Calculated properties

Calculations on bismuth scandate (BiScO3) (R3m, No. 160) with PBE yield a total-energy difference E − E_R3c of 27.81 meV atom⁻¹.